DFT results

Formula & Symmetry & System & Functional & Remark & Result \\
\hline
RuCrCN & P63mc & at 7.5 GPa & PBEsol & - & near-Fermi-level density of states (DOS, window half-width ≈ 0.2 eV) 0.650 states/eV per atom \\
NbW$_{5}$ & Cmmm & - & PBEsol & - & near-Fermi-level density of states (DOS, window half-width ≈ 0.2 eV) 0.387 states/eV per atom \\
Pb$_{2}$ZrNbO$_{6}$ & P4/mmm & -2.25% [001] uniaxial strain & SCAN & - & near-Fermi-level density of states (DOS, window half-width ≈ 0.2 eV) 0.370 states/eV per atom \\
Ti$_{3}$FeSi$_{4}$ & R3 & - & optB88-vdW & - & near-Fermi-level density of states (DOS, window half-width ≈ 0.2 eV) 0.663 states/eV per atom; near-E$_{F}$ spin polarization 4.53 %; maximum spin magnetic moment on a single atom 0.813 μB \\
GdRh2 & Fd-3m & - & PBEsol & - & near-Fermi-level density of states (DOS, window half-width ≈ 0.2 eV) 0.563 states/eV per atom; near-E$_{F}$ spin polarization 1.55 %; maximum spin magnetic moment on a single atom 6.809 μB \\
MgHg2PbO4 & Pmmm & at 3 GPa & PBEsol & doubtful & near-Fermi-level density of states (DOS, window half-width ≈ 0.2 eV) 0.116 states/eV per atom \\
Mn$_{6}$AlGaC$_{2}$ & Fm$\bar{3}$m & nonmagnetic calculation & WC & - & near-Fermi-level density of states (DOS, window half-width ≈ 0.2 eV) 1.824 states/eV per atom \\
HfWO$_{4}$ & Cmmm & -2% [001] uniaxial strain & r²SCAN & - & near-Fermi-level density of states (DOS, window half-width ≈ 0.2 eV) 0.650 states/eV per atom; strain energy E$_{s}$ 2.576 meV/atom; uniaxial tensile stress (negative in compression) -4.026 GPa \\
MoFeGa$_{2}$Ge$_{2}$ & P$\bar{4}$m2 & +0.8% [100] uniaxial strain & LDA & - & near-Fermi-level density of states (DOS, window half-width ≈ 0.2 eV) 0.791 states/eV per atom; near-E$_{F}$ spin polarization -13.13 %; maximum spin magnetic moment on a single atom 1.448 μB; strain energy E$_{s}$ 0.238 meV/atom; uniaxial tensile stress (negative in compression) 0.642 GPa \\
CuAl7 & C2/m & -3.6% biaxial strain in the (001) plane, other dimensions held & LDA & - & near-Fermi-level density of states (DOS, window half-width ≈ 0.2 eV) 0.351 states/eV per atom \\
TaNbCN & Pm & -1.5% [100] uniaxial strain & LDA & - & near-Fermi-level density of states (DOS, window half-width ≈ 0.2 eV) 0.607 states/eV per atom \\
TaTeSe & - & sheet, on the lattice of MoTeSe & PBEsol & - & near-Fermi-level density of states (DOS, window half-width ≈ 0.2 eV) 1.151 states/eV per atom \\
cubic perovskite SrNbO$_{3}$ & Pm$\bar{3}$m & - & PBEsol & doubtful & near-Fermi-level density of states (DOS, window half-width ≈ 0.2 eV) 0.235 states/eV per atom \\
orthorhombic Ni$_{3}$Sb & - & -1% [001] uniaxial strain & PBE & - & near-Fermi-level density of states (DOS, window half-width ≈ 0.2 eV) 0.777 states/eV per atom; strain energy E$_{s}$ 0.656 meV/atom; uniaxial tensile stress (negative in compression) -1.377 GPa \\
SnSi$_{2}$Ge$_{3}$ & P3m1 & +3% equibiaxial strain in (0001) & LDA & - & near-Fermi-level density of states (DOS, window half-width ≈ 0.2 eV) 0.048 states/eV per atom \\
BiTaSe$_{4}$ & Cmmm & - & PBEsol & - & near-Fermi-level density of states (DOS, window half-width ≈ 0.2 eV) 0.228 states/eV per atom \\
WCu & Cmmm & on the lattice of WAg & PBE & - & near-Fermi-level density of states (DOS, window half-width ≈ 0.2 eV) 0.717 states/eV per atom; Fermi velocity averaged over the Fermi surface 5.318 10⁵ m/s \\
WZrS4 & P-6m2 & - & GFN1-xTB (tight binding) & doubtful: it relaxed to a cell whose proportions differ from the given one's by over 8% & near-Fermi-level density of states (DOS, window half-width ≈ 0.2 eV) 0.184 states/eV per atom; Voigt–Reuss–Hill shear modulus 24.31 GPa; E$_{Hill}$ 64.01 GPa; elastic constant C$_{11}$ 148.5 GPa; elastic constant C$_{12}$ 57.89 GPa; elastic constant C$_{13}$ 18.31 GPa \\
ZrSi$_{2}$ & Fddd & lattice parameters set to TaSi$_{2}$ values & PBE & - & near-Fermi-level density of states (DOS, window half-width ≈ 0.2 eV) 0.309 states/eV per atom \\
LaCd$_{4}$ & I4/mmm & under +3.6% shear between [100] and [001] & r²SCAN & - & near-Fermi-level density of states (DOS, window half-width ≈ 0.2 eV) 0.702 states/eV per atom; strain energy E$_{s}$ 2.520 meV/atom; shear stress component 0.887 GPa \\
La3Pt & P63/mmc & - & PBE & doubtful & near-Fermi-level density of states (DOS, window half-width ≈ 0.2 eV) 1.318 states/eV per atom \\
Sn2S3Se & Pm & on the lattice of W2S3Se & SCAN & - & near-Fermi-level density of states (DOS, window half-width ≈ 0.2 eV) 0.307 states/eV per atom \\
Mo6CoIr & Pm-3 & +1.5% biaxial strain in the (111) plane, other dimensions held & PW91 & - & near-Fermi-level density of states (DOS, window half-width ≈ 0.2 eV) 1.276 states/eV per atom; near-E$_{F}$ spin polarization -10.93 %; maximum spin magnetic moment on a single atom 1.244 μB \\
TaVSe$_{2}$S$_{2}$ & - & 2D sheet & PW91 & - & near-Fermi-level density of states (DOS, window half-width ≈ 0.2 eV) 0.485 states/eV per atom; near-E$_{F}$ spin polarization 14.85 %; maximum spin magnetic moment on a single atom 0.939 μB \\